{"compound": "bare Si(100), with buckled dimers (p(2×2))", "system": "one impact of a neutral 25 eV H atom, incident along the normal, on a line that passes 1.79 Å from Si at the top and 0.84 Å from Si 1.4 Å below the top, slab at 0 K, depths below the host's highest atom, negative above it", "method": "r2SCAN molecular dynamics", "remark": "the pseudopotentials make the closest collision's repulsion too low; one trajectory, not a mean", "kinetic energy of the slab (at 5.6 fs) [eV]": 0.17, "kinetic energy of the slab (at 6.6 fs) [eV]": 0.36, "kinetic energy of the slab (at 19.1 fs) [eV]": 1.15, "kinetic energy of the slab (at 32.2 fs) [eV]": 1.69, "kinetic energy of the slab (at 35.6 fs) [eV]": 2.88, "kinetic energy of the slab (at 45.7 fs) [eV]": 6.06}
{"compound": "rearranged form of bare β-Si3N4(0001)", "system": "one impact of a neutral 25 eV Ar atom, incident along the normal, aimed at a point 0.1 Å from the highest Si atom, on a line that passes 0.10 Å from Si 0.6 Å below the top and 1.66 Å from N at the top, slab at 0 K, depths below the host's highest atom, negative above it", "method": "r2SCAN molecular dynamics", "remark": "one trajectory, not a mean", "kinetic energy of the slab (at 56.2 fs) [eV]": 6.94, "kinetic energy of the slab (at 75.4 fs) [eV]": 6.05, "kinetic energy of the slab (at 95 fs) [eV]": 7.34, "kinetic energy of the slab (at 114.5 fs) [eV]": 10.46, "kinetic energy of the slab (at 154.8 fs) [eV]": 6.62, "kinetic energy of the slab (at 196.5 fs) [eV]": 5.29}